Simulation summary

DD-PBE0 on HSE06 geometries gives the (C$_{As}$–V$_{As}$) defect complex in GaAs (charge -1, spin 1/2, about C1 symmetry, nucleus: Ga with 4 As at 2.45 to 2.46 Å, 4.14 Å from the atom with the most spin) (remark: this charge is never the stable one; the isotropic part lacks core polarization) a ⁶⁹Ga isotropic hyperfine coupling of 154 MHz and a Ga-69 dipolar hyperfine constant A$_{dip}$ (A∥ = A$_{iso}$ + 2A_dip) of 5.72 MHz.
RPBE on rescaled r²SCAN geometries predicts that a freestanding (010) thin film (t = 4.71 nm) of ZrSi$_{2}$ in Cmcm (31 atomic layers, both faces Si-terminated and cut 2.14 Å above the next Zr layer) (remark: this method missed its lab check on elements' work functions) has a work function of 5.17 eV.
r2SCAN predicts that a Zn atom (bonded to 4 O at 1.88 to 2.04 Å) in amorphous Ga-Zn oxide (Ga:Zn = 1:2) (defect-free, quenched sample 5) (remark: such values missed their lab check; a learned potential made the glass) has a ⁶⁷Zn NQCC (C_Q) of -22.0 MHz and an electric field gradient asymmetry parameter of 0.54.
PBE0-D3(BJ)//ωB97X-D3(BJ) predicts that the gas-phase dissociative ionization e⁻ + WCl5(OtBu) → WCl5⁺ + OtBu + 2 e⁻ (remark: not checked against measurements) has a 0 K thermochemical threshold energy of 11.48 eV.
r²SCAN+rVV10 predicts that the reaction O-H* + AlMe2Cl → O-AlMe2* + HCl (first ligand exchange) on α-Al$_{2}$O$_{3}$(0001) bearing 15.3 bridging OH per nm² (hydroxylated) (1.37 nm² cell) (remark: the saddle may be that of another motion; charges from the smooth valence density) has a transition-state Bader charge of the reacting hydrogen atom of 0.35 e, a transition-state Bader charge of the reacting aluminum atom of 2.37 e and a transition-state Bader charge of the reacting chlorine atom of -0.35 e.
LC-ωPBE-D3(BJ)/SMD//B3LYP-D4 predicts that aqueous-phase HF$_{2}$⁻ attack cleaving the Mo–N linkage of the MoO$_{2}$(OH)-NHMoO$_{2}$OH cluster representing an oxidized molybdenum nitride surface (3 further explicit waters, etchant at 1 mol/L, a path on which the metal first binds the new group) (remark: this method missed its lab check; includes the metal's uptake of water; the metal may hold too few waters; forms with a further bridge, which can be much lower, were left out) has a Gibbs energy change ΔG for forming the prereaction complex from the separated reactants at 25 °C of -36.7 kJ mol⁻¹, a Gibbs free energy of the first transition state (Mo-F bond formation) relative to the separated reactants at 25 °C of -11.9 kJ mol⁻¹, a relative Gibbs energy ΔG of the intermediate (bond uncleaved, incoming non-water group bound to the metal, 25 °C, separated reactants as zero) of -30.8 kJ mol⁻¹, a Gibbs free energy change ΔG on going from the separated reactants to the second TS (Mo–N scission) at 25 °C of -28.2 kJ mol⁻¹ and a Gibbs free energy of the product complex relative to the separated reactants at 25 °C of -103.8 kJ mol⁻¹.
r2SCAN predicts that the (100) BN surface in F-43m (18.0 Å slab, with a stepped cut in a cell of 5.11 × 5.11 Å) (remark: may depend on the slab's thickness; may be a surface state) has an E$_{vac}$ − E$_{HOMO}$ of 6.35 eV.
ωB97M-V//r²SCAN+rVV10 with a CCSD(T) cluster correction predicts that the etch step (*CH2)2(*O)SiF + H(g) → (*CH2)(*O)SiHF + *CH2• (H• breaking the Si-C back bond, from the Si side; CH2 in place of two of the site's O neighbours) on hydroxylated α-cristobalite SiO$_{2}$(101) surface with a single-silanol density of 4.9 OH/nm² (1.63 nm² cell) (remark: not checked against measurements) has a ΔE$_{ads}$ before reaction (negative if bound) of 0.02 eV.
r²SCAN-D4/SMD//B3LYP-D4 predicts that aqueous Ge-Si scission with HF$_{2}$⁻ as the etching species (GeH$_{2}$F-SiH$_{3}$ cluster for SiGe) (3 further explicit waters, etchant at 1 mol/L, an alternative to the lowest path found, direct path with no adduct) (remark: this method missed its lab check; ωB97M-V's barriers for Ge and SiGe are far above those from measured etch rates) has an effective activation Gibbs energy at 25 °C (maximum rise above the lowest preceding minimum, reactants included) of 142.4 kJ mol⁻¹.
r²SCAN+rVV10 gives a bilayer of GaSe-type Ga2SSe (S-Ga-Ga-Se from the bottom) on ZrS2 with its upper layer shifted 1/6 of the cell's long diagonal from AbC CbbC stacking (sites lettered from the bottom, anions in capitals, strained to a common lattice, AbC AccA is at 1/3) (remark: not checked against measurements) an energy relative to AbC AccA stacking of 44.06 meV per unit cell, a vertical distance between the nearest atomic planes of adjacent layers of 3.422 Å and a potential step (top vacuum minus bottom vacuum) of 318.7 mV.
rev-vdW-DF2 gives Pd_3/Ge(100)-p(2×2), clean, asymmetric dimers (lowest form found, including any reaction with the surface) (remark: the same calculation in r2SCAN+rVV10 missed its lab check; an atom lies within the surface; the lowest form lies wholly beneath the top layer; it reacts with the surface, and a lower structure may well be missing) an energy gain per atom on clustering of isolated adatoms (positive if clustering is favourable) of -0.02 eV, an excess energy per atom relative to the bulk metal of -0.09 eV and a mean adsorption energy per atom relative to free atoms (positive = exothermic) of 4.12 eV.
PBEsol ΔSCF on r²SCAN+rVV10 geometries predicts that an O atom (in OH; bonded to H, and to Ti of the surface) of the adsorbed product of the step H2O → OH* + H* (H2O dissociates at a bond to H) on clean rutile TiO$_{2}$(110) (coverage 0.87 per nm²) (remark: not checked against measurements; the product may have lower forms) has an O 1s core-level shift with respect to O bound to 2 H atoms in gaseous H$_{2}$O of -2.86 eV.
r²SCAN-D4//ωB97X-D3(BJ) gives an intermediate of the gas-phase ligand exchange PtF6 + SiH3N(CH3)2 → Pt(N(CH3)2)F5 + SiH3F (triplet, whose only reacting bonds are the old Pt-F and the new Si-F) (remark: not checked against measurements; strong spin-orbit coupling is left out) a H$_{rel}$ (298 K, separated reactants as zero) of -197.4 kJ mol⁻¹.
r²SCAN+rVV10 gives a surface Ru atom (bonded to O and 9 Ru, and to O of the adsorbate; 1.1 Å below the adsorbate-free surface's top heavy atom) beside the adsorbed product of the step MeOH → OMe* + H* (MeOH dissociates at a bond to H) on Ru(0001) with one hcp-bound O atom per four top-layer Ru atoms (2×2 periodicity) (coverage 0.99 per nm²) (remark: the product may have lower forms) a Ru–O bond length of 2.03 Å, a Ru-Ru bond length (min) of 2.59 Å, a Ru-Ru bond length (max) of 2.86 Å and a d(Ru–O_ads) of 2.15 Å.
HSE06 gives the Ir$_{Ti}$ defect in rhombohedral BaTiO$_{3}$ in R3m (remark: a charge may not be stable) a maximum stable charge state, q$_{max}$ of 4 e.
LAK ΔSCF on r²SCAN geometries gives a Ga atom (neighbours O at 1.85, 1.86, 1.89 and 1.92 Å; nearest metal Ga at 2.80 Å; 3.62 Å from the defect) at interstitial H (charge +1; as a hydroxyl; nearest metals Ga at 2.3 Å, Ga at 2.3 Å, Ga at 2.5 Å, Ga at 2.5 Å and Ga at 3.1 Å) in non-crystalline Ga$_{2}$O$_{3}$ (remark: not checked against measurements; a learned potential made the glass; without the cell's charged background, about 0.2 eV higher per unit of positive charge) a ΔE$_{B}$(Ga 2p) with respect to the pristine-film Ga average of 0.16 eV.
r²SCAN+rVV10 gives the band of the symmetric Si-H stretch of SiH2 bonded to two Ge (one mode per cell) at the reacting site before the step SiH2* → Si* + H2(g) (bridging the two atoms of one dimer (Ge and Ge)) on otherwise H-covered Si(001)-2×1 whose top layer is Ge (2.4 nm² cell) (remark: not checked against measurements) an infrared intensity I$_{⊥}$ (per cell, field perpendicular to the surface plane) of 39 km/mol.
harmonic transition-state theory on optB88-vdW//rev-vdW-DF2 predicts that the reaction H2O* + F* → HF* + OH* on Ir(211) precovered with 12.8 F per nm² (1.09 nm² cell) (remark: the same calculation in rev-vdW-DF2 missed its lab check on clean surfaces' barriers; the layer rearranges into a higher form than its reference, and a lower one may exist; an adsorbed state may be short-lived) has a log10 of the backward rate constant in site⁻¹ s⁻¹ at 300 °C and unit coverages of 13.1.
HSE06 gives C_i near the interface of nitrided SiO$_{2}$ with polar-face 4H-SiC (5.9 Å into the 4H-SiC from interface 1, the Si face, (0001), of 4H-SiC against nitrided SiO2, bonded to 1 C + 2 Si at charge +2, bonded to 1 C + 3 Si at charge -2) (remark: one site in one model; this method missed its lab check) a C-13 isotropic hyperfine constant (A$_{iso}$) on the maximum-spin atom, charge state 0 of 19.5 MHz.
r²SCAN on HSE06 geometries gives the Mn$_{Si}$ defect in sinoite (Si$_{2}$N$_{2}$O) (charge 0, spin 3/2, about C1 symmetry, nucleus: N with 2 Si at 1.73 Å and 1 Mn at 1.81 Å, 1.81 Å from the atom with the most spin) (remark: in a test radical the isotropic part was over 25% off the all-electron value) an isotropic part of the nitrogen-14 hyperfine tensor of -2.74 MHz and an axial part b of the ¹⁴N hyperfine interaction (A∥ = a$_{iso}$ + 2b) of -1.37 MHz.
r²SCAN-D4//ωB97X-D3(BJ) predicts that gaseous Rh(CH3O)3F3 (remark: the doublet is spin-contaminated, so the true gap may be twice this) has a doublet–quartet gap, E$_{doublet}$ − E$_{quartet}$ of 1.1 kJ mol⁻¹.
harmonic transition-state theory on r²SCAN+rVV10//rev-vdW-DF2 predicts that the reaction Rh(C2H4)2(Cp)* → Rh(C2H4)2* + (Cp)* on Rh(111) precovered with 5.1 H per nm² (1.57 nm² cell) (remark: the same calculation in rev-vdW-DF2 missed its lab check on clean surfaces' barriers; the path may rise further; any barrier to entering the layer is left out; only an estimate, as no saddle converged; the slab's lower magnetic state isn't used; may be too fast, as any rise to the separated fragments isn't counted) has a log10(s$_{r}$) at 300 °C, with s$_{r}$ the reactive sticking coefficient without blocking by the layer of 0.0.
optB88-vdW//rev-vdW-DF2 predicts that surface decomposition of SiCl$_{2}$N(CH$_{3}$)$_{2}$* to SiClN(CH$_{3}$)$_{2}$* + Cl* on the Si termination of Mo$_{5}$Si$_{3}$(110) (remark: the same calculation in rev-vdW-DF2 missed its lab check) has a barrier height from the adsorbed reactant to the transition state of 0.50 eV.
HISS gives oxygen vacancy with incorporated sulfur near the interface between amorphous ZrO$_{2}$ and the amorphous Al$_{2}$O$_{3}$ beneath it (0.1 Å into the amorphous Al2O3 from interface 1) (remark: one site in one model; shallow levels aren't counted; the passivant doesn't stay bonded at the defect; includes a wider rearrangement of the stack; a more oxidized form may be more stable) a q(E$_{F}$ = E$_{VBM}$), a-ZrO$_{2}$ of 6 e and a stable charge q with the Fermi energy at the amorphous ZrO$_{2}$ conduction-band edge of 0.00 e.
DD-RSH-CAM predicts that interstitial N in Ga7AlAs8 in F-43m (an ordered alloy) (remark: a lower state may be missing; spin-orbit coupling matters here, and is left out; this method missed its lab check) has a (0/-) CTL above the VBM of 1.13 eV and a (0/-) CTL below the CBM of 0.58 eV.
rev-vdW-DF2//r²SCAN+rVV10 predicts that initially bare tetragonal SrTiO3(001), SrO-ended, after replacing 0.8 O per nm² by 2 Br each (1.21 nm² cell) has a vacuum level shift relative to the unmodified surface, referenced to the electrostatic potential deep in the slab of 1.76 eV.
HSE06 ΔSCF on r²SCAN+rVV10 geometries predicts that a C atom (in C2H6N; bonded to 3 H and N; one of 2 alike) of the adsorbed product of the step SiH(NMe2)3 → SiH(NMe2)2* + NMe2* on bare m-HfO$_{2}$(-111) surface (coverage 0.76 per nm²) (remark: not checked against measurements; the product may have lower forms) has an E$_{B}$(C 1s) − E$_{B}$(C 1s, C bonded to 3 H and N in gas-phase SiH(NMe2)3) of -1.10 eV.
r²SCAN ΔSCF on r²SCAN+rVV10 geometries predicts that a surface O atom (bonded to Zn, and to Ta of the adsorbate; accepting an H bond from O; 0.6 Å above the adsorbate-free surface's top heavy atom) beside reacted TaCl5 (split into Cl4Ta (on O and Zn) and Cl (on Zn)) on hydroxylated wurtzite ZnO(0001), with 5.6 bridging OH per nm² (coverage 0.92 per nm²) (remark: its lab check passed, but had no case like this; the slab has an unscreened polarization field; other products may be lower) has a screening component of the substrate-referenced oxygen 1s binding-energy shift of 0.12 eV.
rev-vdW-DF2 gives cod adsorbed on Al/Cu-terminated θ-CuAl2(101) (cod: 1,5-cyclooctadiene) (remark: this method missed its lab check) an adsorption energy, with more negative values meaning stronger binding of -0.66 eV and a ΔE$_{f}$ [CH$_{4}$(g)/H$_{2}$(g) reference] of 7.52 eV.
RPBE gives an isolated Ge adatom on Mo(100) (remark: not checked against measurements) a ΔE$_{ads}$ from the free atom (negative = exothermic) of -5.390 eV.
BEEF-vdW on rescaled rev-vdW-DF2 geometries gives substitutional Zn on the Ta site 3.7 Å below the N-terminated ε-TaN(10-11) surface (remark: the same calculation in rev-vdW-DF2 missed its lab check on pure metals) a Zn-for-Ta substitution energy vs. solid zinc and tantalum of 3.71 eV.
HSE06 ΔSCF predicts that an In atom (bonded to 4 O at 2.02 to 2.14 Å and 1 F at 2.10 Å; bonded to the added F; 2.7 Å into the amorphous InGaZn4O7 from the interface) at an O vacancy with added F (charge +1; 1.0 Å into the amorphous InGaZn4O7 from the interface) in a stack of amorphous Al$_{2}$O$_{3}$ film on amorphous InGaZn$_{4}$O$_{7}$ (remark: atoms' shifts narrowly missed their lab check; one small model of the interface; includes a wider rearrangement of the stack) has an In 3d BE shift vs. the same atom without the defect of 0.43 eV.